γ-InSe (R3m) doped with N on 6.25% of the Se sites (1.1×10²¹ cm⁻³) (bulk layered crystal, periodic array of neutral dopants, site beside 3 In (in its layer's upper half, along z), at the undoped r2SCAN+rVV10 lattice, site symmetry 3m, no spin-orbit coupling) was studied in LAK on r2SCAN+rVV10 geometries (remark: not checked against measurements; another form is close in energy, and other methods may prefer it; its carriers are neither clearly free nor bound; the valence band edge is ill-defined), where its calculated first moment of the minority-spin N p-derived in-gap band, measured from the VBM equals 0.28 eV, its calculated minority-spin N p gap-level bottom above the VBM equals 0.01 eV, its calculated highest energy of the minority-spin N p-like gap state above the top of the valence band equals 0.37 eV, its fractional occupation of the minority-spin N p level within the gap equals 0.0 % and its N weight of the minority-spin N p gap level equals 44 %.